First-principles data

Ba₃Sr₂Si₂N₆ (space group C2/c), at 300 K; r²SCAN; median mean free path of heat carriers: 20 nm; thermal-conductivity-weighted median phonon group velocity: 2.1 km/s; median phonon scattering time for heat-carrying modes: 9.2 ps
NaLiS (space group P4/nmm), at 300 K; r²SCAN; median mean free path of heat carriers: 9.1 nm; thermal-conductivity-weighted median phonon group velocity: 3.2 km/s; median phonon scattering time for heat-carrying modes: 2.9 ps